Task: estimate the PBEsol result for monoclinic (P21/c) Hf0.5Zr0.5O2 with Sc on 12.5% of the cation sites and compensating vacancies on 3.12% of the O sites (stress-free, one quasi-random Hf14Zr14Sc4O62 cell) (remark: not checked against measurements).
Answer: theoretical Eg (counting any defect levels) 3.46 eV

Task: estimate the r2SCAN+rVV10 result for the reaction Sc-O + H2O → Sc-OH + H-O of one molecule with one Sc-O bond in Sc₂O₃ (amorphous) (at one 2.31 Å bond picked as typical, with the attacked Sc bonded to 7 O, and the leaving O to 4 Sc at angles of 90°, 100° and 132° to the bond, with the molecule beside it, before it reacts) (remark: a learned potential made the glass; other bonds change too).
Answer: net charge on the attacked Sc by Bader partitioning 2.10 e, Bader charge on the leaving O atom -1.41 e, partial charge (Bader) on the molecule's O -1.37 e and Bader charge of the transferred hydrogen 0.64 e